Relaxed structures from a DFT study of randomly placed Al vacancies in Sc2Al (P63/mmc); 5.9 per 100 lattice sites, or 18% of the Al sites

They can include metastable forms, forms that only their symmetry keeps from distorting, and reference structures, such as a clean host or a free molecule. Many lattices were held, and may come from another functional. Learned potentials proposed many of the starting structures, and made any amorphous part.

A periodic cell (56 Al and 136 Sc atoms), relaxed in PBEsol with the lattice free:
192
Lattice="9.5662 0.0113 -12.2111 7.2175 12.4606 6.1279 9.5518 -8.2423 12.2075" pbc="T T T"
Sc 9.525 0.128 -9.183
Sc 11.913 4.201 -9.161
Al 12.007 1.422 -7.687
Sc 11.853 -1.341 -7.592
Sc 9.625 2.795 -7.534
Al 14.401 5.531 -7.461
Sc 14.416 0.131 -6.155
Sc 9.372 0.138 -6.096
Sc 14.399 8.297 -6.077
Sc 12.033 4.09 -6.03
Al 16.775 6.957 -4.768
Sc 6.9 1.594 -4.669
Al 14.459 2.694 -4.676
Sc 9.824 -2.535 -4.636
Sc 13.364 -2.225 -4.619
Sc 11.991 0.983 -4.591
Al 12.039 6.978 -4.589
Al 7.216 -1.322 -4.545
Al 9.642 2.698 -4.508
Sc 14.442 5.51 -4.475
Sc 16.726 9.71 -4.48
Al 14.36 11.174 -4.541
Sc 9.719 5.514 -4.288
Sc 16.343 -2.05 -3.089
Sc 4.766 -0.028 -3.062
Sc 14.64 -4.995 -2.963
Sc 9.446 0.15 -2.983
Sc 12.327 3.817 -2.999
Sc 7.176 4.13 -3.027
Sc 14.207 8.342 -3.021
Sc 14.492 0.403 -2.904
Sc 16.742 3.747 -2.945
Sc 16.73 6.843 -1.854
Sc 12.061 -1.427 -1.76
Al 9.549 -2.684 -1.625
Sc 4.716 2.78 -1.648
Al 11.979 1.379 -1.454
Al 7.229 1.476 -1.533
Sc 9.614 3.21 -1.494
Al 19.183 5.459 -1.526
Sc 11.675 6.663 -1.548
Al 11.995 9.606 -1.511
Al 16.726 9.637 -1.5
Sc 14.385 11.094 -1.521
Sc 7.153 -1.341 -1.436
Sc 19.401 2.47 -1.387
Al 14.357 5.421 -1.417
Sc 17.308 0.086 -0.777
Sc 14.614 2.515 -0.782
Sc 16.31 -3.748 -0.138
Sc 18.992 8.148 -0.083
Sc 12.583 -3.97 -0.024
Sc 14.451 -0.744 -0.037
Sc 4.758 0.063 -0.005
Sc 9.69 0.117 -0.024
Sc 7.01 4.104 0.039
Sc 12.057 4.082 0.004
Sc 14.427 8.237 0.018
Sc 12.013 12.324 -0.005
Sc 17.048 4.444 0.077
Sc 9.595 8.539 0.057
Sc 19.097 -2.52 1.07
Sc 9.652 -2.82 1.269
Sc 21.426 1.38 1.298
Sc 9.643 5.56 1.344
Sc 16.787 -6.705 1.395
Sc 2.357 1.419 1.441
Al 2.351 -1.363 1.532
Al 12.055 -1.38 1.457
Sc 7.214 1.392 1.502
Al 4.779 2.734 1.474
Al 9.701 2.732 1.509
Al 7.273 6.914 1.534
Al 12.146 6.906 1.505
Al 16.719 6.986 1.489
Al 7.213 -1.396 1.619
Sc 12.318 1.507 1.57
Al 19.092 2.947 1.648
Sc 14.461 5.119 1.603
Sc 19.489 5.776 1.585
Sc 12.017 9.693 1.603
Sc 16.407 1.873 1.739
Al 14.352 -5.373 1.842
Al 19.195 -5.326 1.826
Al 16.631 -1.355 1.753
Sc 4.905 5.498 1.783
Sc 14.549 0.087 2.933
Sc 11.773 -4.239 3.046
Sc 16.913 -4.084 2.998
Sc 14.238 -2.726 2.958
Sc 9.497 -0.048 2.952
Sc 19.033 0.103 2.966
Sc 11.847 4.395 3.046
Sc 4.805 -0.028 3.055
Sc 7.455 4.08 3.096
Sc 21.55 4.061 3.079
Sc 9.704 8.202 3.096
Sc 18.781 8.191 3.138
Sc 14.538 8.255 3.063
Sc 7.161 -4.078 3.194
Sc 17.055 4.55 3.175
Al 9.674 -2.698 4.293
Sc 12.067 -0.95 4.349
Al 19.106 -2.622 4.438
Al 21.479 1.414 4.434
Sc 4.871 2.786 4.441
Al 23.898 5.703 4.426
Al 16.685 -6.796 4.495
Al 7.34 1.433 4.54
Sc 9.975 2.603 4.504
Sc 14.102 2.669 4.488
Al 19.513 5.812 4.533
Sc 7.206 6.895 4.507
Al 4.714 -2.682 4.591
Sc 21.545 -1.339 4.633
Al 16.74 1.429 4.628
Sc 23.898 2.85 4.638
Al 9.614 5.474 4.648
Al 14.481 5.539 4.597
Sc 12.047 6.917 4.648
Al 11.973 9.699 4.619
Sc 9.58 11.133 4.56
Sc 7.236 -1.357 4.748
Sc 16.504 -1.422 4.71
Al 7.194 9.68 4.698
Sc 19.159 2.94 4.756
Sc 14.343 -5.233 4.904
Sc 16.936 6.996 5.237
Sc 9.363 -5.366 5.448
Sc 11.927 -3.616 5.963
Sc 17.082 -4.01 6.12
Sc 19.064 -0.055 6.064
Sc 9.899 0.144 6.08
Sc 7.282 4.033 6.144
Sc 16.534 3.991 6.147
Sc 21.65 4.564 6.071
Sc 9.58 8.32 6.119
Sc 7.203 12.362 6.086
Sc 11.995 4.151 6.211
Sc 14.274 8.348 6.173
Sc 14.308 0.074 6.25
Sc 6.609 -3.959 6.514
Sc 9.38 -2.547 7.169
Sc 12.014 -6.504 7.463
Sc 7.294 0.966 7.477
Sc 21.503 1.568 7.453
Sc 19.083 5.66 7.464
Sc 14.365 -3.173 7.636
Al 9.584 2.693 7.646
Sc 14.346 5.581 7.609
Sc 11.995 9.744 7.64
Al 16.757 -1.428 7.668
Al 12.057 -1.302 7.697
Sc 16.753 1.385 7.663
Al 14.319 2.771 7.663
Al 19.094 2.901 7.712
Sc 9.533 5.498 7.717
Al 11.938 6.975 7.676
Al 16.643 6.939 8.221
Sc 12.001 1.424 8.398
Sc 8.631 -4.957 8.613
Sc 9.543 -0.151 9.042
Sc 19.199 0.261 9.136
Sc 9.669 8.36 9.146
Sc 11.659 -3.845 9.195
Sc 14.571 -0.22 9.201
Sc 16.739 4.212 9.241
Sc 21.519 4.315 9.18
Sc 11.99 4.386 9.183
Al 9.338 -2.636 10.414
Al 11.799 -6.74 10.549
Al 14.4 5.481 10.595
Al 19.052 5.692 10.635
Al 14.363 -2.646 10.736
Sc 17.167 -1.523 10.713
Al 16.734 1.379 10.735
Sc 14.067 2.584 10.708
Sc 19.154 2.899 10.696
Sc 11.985 6.971 10.722
Sc 11.803 -0.876 10.935
Sc 9.463 -5.317 11.316
Sc 12.169 -3.967 12.225
Sc 14.593 -0.09 12.242
Sc 16.705 3.981 12.23
Sc 11.86 4.196 12.199
Sc 14.184 5.511 13.499
Al 14.334 2.728 13.754
Al 19.16 3.011 13.76
Al 12.051 -1.385 13.879
Sc 16.809 1.448 13.95
Sc 16.708 4.377 15.233
Sc 14.262 0.115 15.264

A periodic cell (56 Al and 136 Sc atoms), relaxed in PBEsol with the lattice free:
192
Lattice="-7.1251 4.1693 12.2818 -7.1211 12.4478 -6.1179 -11.8809 -12.4735 -6.1561" pbc="T T T"
Sc -16.997 1.71 -10.786
Sc -16.556 -4.135 -9.203
Sc -19.007 -0.189 -9.209
Sc -14.259 0.022 -9.209
Al -14.251 -2.787 -7.78
Sc -19.026 2.758 -7.829
Sc -14.16 -5.6 -7.654
Al -21.469 1.385 -7.669
Al -16.641 1.387 -7.736
Sc -16.62 -1.379 -7.602
Al -11.925 1.393 -7.618
Sc -14.297 2.816 -7.584
Sc -11.914 7.396 -7.589
Al -14.29 5.641 -7.509
Sc -14.449 -8.3 -6.174
Sc -16.633 -4.23 -6.209
Sc -19.081 0.071 -6.167
Sc -11.65 -4.335 -6.146
Sc -14.124 0.04 -6.102
Sc -9.752 0.202 -6.105
Sc -11.846 4.105 -6.1
Sc -16.743 4.214 -6.074
Sc -9.322 8.231 -6.083
Sc -14.177 -2.839 -4.805
Al -14.132 -5.646 -4.651
Sc -18.98 -2.785 -4.663
Sc -9.264 -2.676 -4.666
Sc -16.605 1.352 -4.706
Al -19.023 2.779 -4.654
Sc -11.864 9.704 -4.706
Al -9.449 11.146 -4.653
Sc -11.884 -7.456 -4.624
Al -16.6 -1.451 -4.627
Al -9.457 2.728 -4.619
Al -14.259 2.777 -4.589
Al -11.907 6.939 -4.599
Sc -7.062 9.656 -4.559
Al -11.796 -1.443 -4.503
Sc -21.423 1.362 -4.515
Sc -14.314 5.537 -4.527
Sc -9.518 5.522 -4.536
Al -7.114 6.87 -4.546
Al -9.624 -5.557 -4.431
Al -16.753 6.89 -4.449
Sc -11.907 1.356 -4.265
Sc -16.452 -4.306 -3.171
Sc -18.904 0.033 -3.206
Sc -7.264 -4.426 -3.095
Sc -11.932 -4.215 -3.125
Sc -9.304 -0.064 -3.079
Sc -7.178 3.988 -3.062
Sc -11.912 4.303 -3.065
Sc -9.534 8.348 -3.063
Sc -14.503 -8.308 -3.039
Sc -9.376 -8.102 -2.951
Sc -14.437 -0.27 -2.98
Sc -21.418 4.14 -3.028
Sc -16.77 4.12 -3.034
Sc -14.382 8.369 -3.046
Sc -14.272 -5.657 -1.675
Al -14.261 -2.79 -1.655
Sc -17.177 -1.817 -1.662
Al -11.83 -6.922 -1.558
Sc -2.775 -1.629 -1.559
Al -16.708 1.292 -1.611
Al -7.112 1.347 -1.601
Sc -14.059 2.512 -1.616
Sc -9.836 2.561 -1.558
Sc -4.684 2.787 -1.614
Al -4.749 5.55 -1.561
Sc -11.93 6.944 -1.553
Al -11.986 9.757 -1.621
Al -16.677 -7.009 -1.484
Sc -6.703 -1.647 -1.53
Sc -21.157 -1.264 -1.485
Al -2.31 1.242 -1.495
Sc -23.371 2.479 -1.475
Sc -19.403 2.533 -1.524
Al -19.017 5.401 -1.463
Al -14.327 5.417 -1.512
Al -9.543 5.415 -1.471
Sc -7.171 6.849 -1.547
Al -7.1 9.628 -1.511
Sc -9.481 11.026 -1.477
Sc -11.681 -1.458 -1.386
Sc -9.646 -5.15 -1.292
Sc -18.774 -5.025 -1.334
Sc -16.654 6.914 -1.318
Sc -14.293 -8.494 -0.096
Sc -16.716 3.894 -0.088
Sc -14.149 8.501 -0.093
Sc -14.815 -0.348 0.019
Sc -9.083 0.068 0.004
Sc -7.183 3.959 0.01
Sc -9.546 8.243 0.032
Sc -19.264 8.358 -0.012
Sc -11.76 12.363 0.021
Sc -12.343 -4.29 0.073
Sc -18.811 0.108 0.126
Sc -4.826 0.222 0.078
Sc -11.96 4.305 0.069
Sc -7.232 -4.165 0.157
Sc -21.352 4.341 0.156
Sc -15.996 -3.977 0.279
Sc -12.025 1.11 0.515
Sc -9.858 -2.712 1.321
Al -14.247 2.983 1.333
Sc -18.703 -2.706 1.406
Sc -21.377 1.391 1.431
Sc -4.768 5.53 1.437
Sc -16.349 -6.827 1.496
Al -21.27 -1.425 1.543
Al -7.188 -1.428 1.542
Sc -1.98 1.595 1.499
Al -9.714 2.667 1.476
Sc -14.756 5.851 1.473
Al -12.01 6.849 1.546
Al -7.155 6.948 1.515
Sc -16.707 9.259 1.517
Sc -11.867 9.657 1.526
Al -14.355 11.029 1.474
Sc -12.175 -6.873 1.551
Sc -16.636 1.37 1.634
Al -4.711 2.718 1.568
Al -23.711 2.935 1.576
Al -19.03 2.913 1.583
Sc -9.552 5.466 1.616
Al -21.375 6.859 1.606
Al -9.485 11.063 1.597
Al -18.9 -5.549 1.66
Sc -18.576 5.801 1.657
Sc -12.836 -1.743 1.797
Sc -7.206 1.425 2.042
Sc -16.269 -1.403 2.873
Sc -10.018 -0.048 2.949
Sc -4.506 -0.057 2.991
Sc -12.049 3.958 3.043
Sc -16.546 12.331 3.001
Sc -19.093 0.066 3.121
Sc -13.983 0.716 3.101
Sc -16.434 3.895 3.147
Sc -7.036 4.527 3.137
Sc -9.514 8.295 3.089
Sc -14.145 8.454 3.094
Sc -11.995 12.323 3.059
Sc -16.731 -4.338 3.209
Sc -11.762 -4.214 3.194
Sc -19.171 8.531 3.244
Al -14.254 -2.798 4.398
Al -9.478 -2.697 4.541
Al -18.73 -2.646 4.48
Sc -7.205 -0.875 4.471
Sc -9.11 2.609 4.528
Al -14.254 5.451 4.534
Sc -16.607 6.942 4.45
Al -14.24 13.874 4.538
Al -16.655 -7.1 4.603
Sc -14.29 -5.593 4.552
Al -16.571 1.177 4.591
Sc -5.174 2.532 4.609
Al -9.329 5.619 4.649
Sc -11.876 6.894 4.562
Al -16.764 9.738 4.638
Al -11.762 9.721 4.639
Sc -18.944 2.727 4.672
Sc -14.27 11.037 4.659
Sc -11.934 -1.32 4.811
Al -11.778 1.528 4.828
Sc -18.986 -5.498 4.855
Sc -14.305 2.729 5.56
Sc -14.533 -0.37 6.026
Sc -11.569 4.224 6.049
Sc -16.407 -3.794 6.055
Sc -14.219 16.38 6.059
Sc -9.627 -0.057 6.211
Sc -7.118 4.374 6.201
Sc -14.269 8.287 6.195
Sc -9.567 8.281 6.188
Sc -11.969 12.308 6.171
Sc -14.207 5.261 7.503
Sc -7.136 1.4 7.568
Al -11.905 6.916 7.626
Al -9.585 2.71 7.683
Al -4.774 2.839 7.698
Sc -14.23 -2.785 7.767
Al -11.833 -1.321 7.779
Sc -12.285 1.529 7.77
Sc -9.445 5.552 7.763
Sc -11.831 9.68 7.759
Sc -11.818 4.365 9.179
Sc -9.312 8.341 9.176
Sc -7.045 4.169 9.258

A periodic cell (56 Al and 136 Sc atoms), relaxed in PBEsol with the lattice free:
192
Lattice="-9.5466 0.0112 12.3234 -7.1614 12.3609 -6.1512 -14.3331 -8.2605 -6.1798" pbc="T T T"
Sc -18.697 5.787 -10.636
Sc -18.903 0.303 -9.251
Sc -21.371 4.107 -9.263
Sc -16.793 3.966 -9.102
Sc -16.719 6.891 -7.846
Sc -17.046 -1.586 -7.673
Al -21.441 1.284 -7.673
Sc -14.316 2.72 -7.723
Al -14.299 5.505 -7.67
Al -11.742 9.713 -7.663
Al -16.699 1.313 -7.567
Sc -19.093 2.8 -7.57
Al -19.105 5.555 -7.626
Sc -11.89 6.907 -7.568
Sc -14.359 -0.091 -6.198
Sc -11.985 3.951 -6.208
Sc -14.499 8.323 -6.197
Sc -9.287 8.348 -6.236
Sc -16.612 -4.122 -6.104
Sc -19.058 0.118 -6.129
Sc -21.482 4.111 -6.122
Sc -16.634 4.161 -6.089
Sc -16.656 -6.924 -4.656
Sc -19.144 -2.847 -4.727
Al -11.835 -1.473 -4.717
Al -21.489 -1.422 -4.718
Sc -11.955 1.3 -4.673
Sc -21.486 1.364 -4.672
Sc -23.916 5.521 -4.674
Sc -10.014 5.739 -4.652
Al -16.621 6.837 -4.703
Al -14.223 -5.593 -4.624
Sc -14.352 -2.784 -4.631
Al -16.771 -1.394 -4.65
Al -23.856 2.752 -4.63
Al -19.1 2.8 -4.589
Al -14.33 2.838 -4.61
Al -9.611 2.806 -4.637
Sc -19.106 5.573 -4.585
Sc -13.899 5.74 -4.613
Al -7.217 6.741 -4.634
Sc -11.907 9.079 -4.595
Al -9.603 10.917 -4.632
Sc -7.075 9.603 -4.55
Sc -16.709 1.385 -4.444
Sc -23.668 -0.14 -3.162
Sc -19.296 -0.137 -3.155
Sc -14.274 -0.123 -3.196
Sc -9.463 -0.131 -3.201
Sc -16.563 4.29 -3.155
Sc -7.463 3.959 -3.104
Sc -26.304 4.265 -3.147
Sc -16.728 -4.065 -3.048
Sc -12.109 -3.917 -3.007
Sc -12.019 3.938 -3.046
Sc -21.558 4.022 -3.009
Sc -14.535 8.309 -3.048
Sc -9.314 8.272 -3.032
Sc -11.925 6.866 -1.784
Sc -16.767 -0.959 -1.653
Sc -18.794 2.526 -1.655
Al -16.743 -6.864 -1.597
Sc -19.17 -5.523 -1.617
Al -19.032 -2.735 -1.573
Al -9.68 -2.685 -1.589
Sc -7.155 -1.419 -1.565
Al -7.191 1.398 -1.565
Sc -24.309 2.423 -1.606
Sc -4.675 2.899 -1.597
Al -19.168 5.391 -1.572
Al -9.489 5.433 -1.588
Sc -6.793 6.662 -1.561
Sc -21.526 6.863 -1.616
Sc -14.36 -5.482 -1.515
Al -14.368 -2.673 -1.549
Sc -21.461 -1.438 -1.531
Sc -11.922 -0.877 -1.51
Al -21.51 1.417 -1.496
Sc -9.912 2.468 -1.497
Al -23.882 5.325 -1.515
Al -14.334 5.408 -1.536
Sc -16.77 6.89 -1.541
Al -11.901 9.614 -1.517
Al -16.856 9.697 -1.526
Sc -9.494 10.993 -1.524
Sc -14.407 2.501 -1.428
Sc -21.584 -4.276 -0.097
Sc -7.369 3.948 -0.066
Sc -26.362 4.258 -0.051
Sc -16.866 4.263 -0.065
Sc -9.541 8.156 -0.058
Sc -16.794 -3.969 -0.033
Sc -11.952 -3.959 -0.048
Sc -14.401 -0.287 0.05
Sc -23.743 -0.191 -0.011
Sc -9.43 -0.084 0.041
Sc -4.883 -0.058 0.041
Sc -19.122 0.059 0.045
Sc -30.72 3.996 0.044
Sc -21.475 4.042 -0.025
Sc -11.847 4.369 -0.029
Sc -14.275 8.09 0.012
Sc -19.138 8.289 -0.026
Sc -11.941 12.346 -0.037
Sc -21.456 -6.902 1.427
Sc -25.894 1.577 1.39
Al -14.374 -5.488 1.509
Al -19.12 -5.359 1.493
Sc -9.613 -2.721 1.533
Al -7.065 -1.46 1.547
Al -16.85 -1.348 1.487
Sc -16.402 1.579 1.451
Sc -12.469 1.725 1.5
Al -19.13 2.701 1.5
Al -4.769 2.667 1.503
Sc -14.354 4.894 1.461
Sc -19.104 5.536 1.524
Sc -9.552 5.484 1.497
Al -16.577 6.757 1.535
Al -12.046 6.841 1.461
Sc -16.696 9.542 1.491
Al -14.268 10.922 1.525
Sc -14.349 -2.763 1.59
Sc -23.5 -2.598 1.624
Sc -19.6 -2.507 1.59
Al -26.238 -1.294 1.569
Al -11.97 -1.177 1.565
Sc -7.207 1.362 1.566
Al -9.732 2.668 1.581
Al -28.515 2.834 1.557
Sc -24.15 5.541 1.609
Al -21.571 6.799 1.566
Sc -11.87 9.586 1.578
Sc -21.572 1.107 1.704
Sc -14.379 8.143 2.934
Sc -16.817 -4.061 2.995
Sc -4.764 -0.098 3.019
Sc -9.524 -0.04 3.026
Sc -21.598 -4.419 3.117
Sc -11.934 -3.967 3.114
Sc -14.497 -0.147 3.089
Sc -18.849 0.172 3.067
Sc -16.889 4.066 3.101
Sc -7.3 4.111 3.076
Sc -21.381 4.19 3.095
Sc -11.813 4.463 3.11
Sc -23.678 8.287 3.106
Sc -19.022 8.268 3.147
Sc -24.162 -0.08 3.23
Sc -21.532 -1.377 4.304
Al -21.503 -6.956 4.633
Sc -24.204 -5.806 4.614
Sc -19.07 -5.483 4.62
Al -23.947 -2.828 4.63
Al -19.154 -2.763 4.634
Al -14.213 -2.688 4.645
Sc -16.738 -1.396 4.636
Sc -7.167 -1.396 4.626
Al -7.322 1.423 4.57
Al -16.58 1.456 4.587
Sc -13.863 2.54 4.625
Sc -16.467 6.76 4.57
Sc -11.855 7.562 4.582
Al -16.636 9.641 4.606
Sc -13.913 10.691 4.606
Sc -11.959 -0.837 4.676
Al -21.478 1.353 4.658
Sc -10.116 2.54 4.681
Sc -19.079 2.743 4.693
Al -9.599 5.469 4.677
Al -19.014 5.553 4.653
Sc -21.669 -4.09 6.063
Sc -16.57 -4.113 6.136
Sc -19.159 -0.119 6.134
Sc -14.471 -0.08 6.205
Sc -9.407 -0.067 6.208
Sc -16.674 4.141 6.225
Sc -12.02 4.568 6.203
Sc -14.36 8.132 6.336
Sc -11.94 1.427 7.497
Sc -16.757 1.351 7.61
Sc -19.117 -3.343 7.683
Sc -14.265 -2.746 7.728
Al -16.819 -1.493 7.674
Al -11.883 -1.327 7.746
Al -14.347 2.806 7.678
Al -9.535 2.792 7.67
Sc -14.337 5.503 8.53
Sc -11.667 4.174 9.098
Sc -9.278 -0.115 9.237
Sc -14.447 0.011 9.229
Sc -11.823 -0.833 10.784
